Calculated properties

Formula & System & Functional & Remark & Equilibrium trap charge state with the Fermi level at Ev of InP [e] & Thermodynamically stable charge state at EF = E_CBM in InP [e] \\
\hline
H_i near the Al2O3/InP(001) interface with In termination & 6.1 Å into the InP from interface 2, the lower cation-terminated (001) face of InP against Al2O3, bonded to 1 P at charge +1, bonded to 1 In at charge -1 & DFT-HSE06 & one site in one model; shallow levels aren't counted; its depth differs with its charge & 1 & -1 \\